crystal, symmetry, system, theory, remark, result
the reaction CH2CHCCH* → CHCHCCH* + H* on Cu(111), -, -, RPBE//rev-vdW-DF2, not checked against measurements, reaction energy (each species adsorbed separately) 0.86 eV
H-covered Si(001)-2×1, -, "cell's unreacted Si-H bonds (14, held in place) around the step H* + H* → H2(g) (with one atom from each of two neighbouring top atoms that aren't dimerised (GeH-H and GeH-H); each site atom also has an outer H), 2.4 nm² cell", PBEsol Born charges, "not checked against measurements; rough, from few k-points", "summed infrared intensity of their stretches (before the step, field normal to the surface) 180 km/mol"
Ir, Fm-3m, "Al solute–vacancy exchange jump into a neighboring Ir site, 2.72 Å hop along (0, 0.5, 0.5) in fractional coordinates", r2SCAN, not checked against measurements, energy barrier 0.67 eV
AlB2-type NbB2, -, "monocrystalline with (11-20) top facet, current flow along [0001], zero surface specularity", r2SCAN + a Boltzmann size-effect model, not checked against measurements; its bulk resistivity comes from a calculation that missed its lab check, square-wire resistivity at 295 K (5 nm wide) 21.9 μΩ cm; square-wire resistivity at 295 K (10 nm wide) 15.5 μΩ cm; square-wire resistivity at 295 K (20 nm wide) 12.3 μΩ cm
gaseous Ga(iPr)2, -, name: diisopropylgallium, ωB97M-V without VV10//ωB97X-D3(BJ), not checked against measurements, mean static electronic polarizability 17.7 Å³
otherwise H-covered Si(001)-2×1, -, "reaction SiH3CH3(g) → SiH3* + CH3* (dissociative adsorption; SiH3 goes to the Ge atom and CH3 to the Si atom) at the two atoms of one dimer (bare Si and bare Ge), 2.36 nm² cell", r2SCAN+rVV10, -, zero-point correction to the activation barrier (from the adsorbed state) 0.00 eV; zero-point correction to the transition-state energy (relative to the separated reactants) 0.03 eV; zero-point correction to the adsorption energy before reaction 0.03 eV; zero-point correction to the reaction energy (from the separated reactants to the product) 0.03 eV
3C-SiC, -, "vacancy–O complex (V(Si)–O(C)), 3C polytype, charge 0, spin 1, about C3v symmetry, nucleus: Si with 4 C at 1.88 to 1.89 Å, 4.65 Å from the atom with the most spin, mean of 3 alike", r2SCAN on HSE06 geometries, -, net spin on the atom (in its Voronoi cell) 0.004 electrons
amorphous Al2O3 with 7.2×10¹⁴ OH/cm², -, "reaction [C4H12NSi]* + Mo(PhEt)2 → [C4H12NSi]Mo(PhEt)* + PhEt (Mo(PhEt)2 = bis(ethylbenzene)molybdenum) at a full inhibitor layer of bis(dimethylamino)dimethylsilane (bound by SiMe2(NMe2)2 + H* → SiC4H12N* + C2H7N; 1.8 per nm²), simulation cell cross-section 1.11 nm²", rev-vdW-DF2//r2SCAN+rVV10, not checked against measurements; one patch of a glass that a learned potential made; the slab has a lower form, reaction energy (from the separated reactants to the separated products) 2.04 eV
t-ZrO2, -, Ru replacing Zr, r2SCAN, this charge state isn't settled, Bader charge of the Ru atom (defect charge 0) 1.90 e
Si dangling bond backed by two C and one N near the nitrided SiO2/4H-SiC(11-20) interface, -, "0.6 Å into the 4H-SiC from interface 2, total charge +1, reaction: Si-H + H in a bond of the channel → bare Si + H2", HSE06 + transition-state theory with a kT/h prefactor, one path at one site in one model; the bonds that change differ from those named; this method missed its lab check, log10 of the zero-point-corrected forward rate per second (at 125 °C) 2.3; log10 of the zero-point-corrected forward rate per second (at 400 °C) 6.9; log10 of the zero-point-corrected reverse rate per second (at 125 °C) -0.3; log10 of the zero-point-corrected reverse rate per second (at 400 °C) 5.3
monoclinic Ga2O3, -, "Sr replacing Ga, 4i site, CN = 6 (O), d_avg = 2.00 Å, optimal growth limit for incorporation, with μ_Sr − μ_Sr(elemental) = -5.75 eV and μ_Ga − μ_Ga(elemental) = -3.57 eV", r2SCAN with HSE06 band edges, not converged with the cell's size; not checked against measurements, formation energy with Fermi level at valence band top (charge +1) 4.51 eV; formation energy with Fermi level at valence band top (charge -1) 5.35 eV; formation energy with Fermi level in mid gap 3.25 eV
the reaction Al(C2H5)2Cl* → Al(C2H5)Cl* + C2H5* on Al/Rh-terminated RhAl(110), -, -, harmonic transition-state theory on r2SCAN+rVV10//rev-vdW-DF2, the same calculation in rev-vdW-DF2 missed its lab check on barriers, "log10 of the forward rate constant in s⁻¹ (200 °C) 10.5; log10 of the forward rate constant in s⁻¹ (300 °C) 10.9; log10 of the forward rate constant in s⁻¹ (400 °C) 11.3; log10 of the backward rate constant in s⁻¹ (300 °C, per site at unit coverages) 9.1; log10 of the reaction probability per collision from the gas (300 °C) 0.0"
the gas-phase dissociation CF2=CFCH=CH2⁻ → CH2CCFCF2⁻ + H, -, "parent molecule: 1,1,2-trifluoro-1,3-butadiene", ωB97M-V//ωB97X-D3(BJ), not checked against measurements, dissociation energy at 0 K 3.03 eV
gaseous BH2(NEt2), -, name: (diethylamino)borane, r2SCAN-D4//ωB97X-D3(BJ), this method's mean absolute error is over its lab check's limit, vertical ionization energy 9.09 eV
tetragonal BaTiO3, -, C replacing Ti, DD-RSH-CAM, the perfect host is probably unstable at 0 K, transition level above valence band (+4/+3) 1.05 eV; transition level below conduction band (+4/+3) 3.31 eV
dissociation of adsorbed SiHBr into SiBr* and H* on Si-terminated TaSi2(10-12), -, -, optB88-vdW//rev-vdW-DF2, not checked against measurements; the surface itself rearranges, reaction energy (each species adsorbed separately) -0.11 eV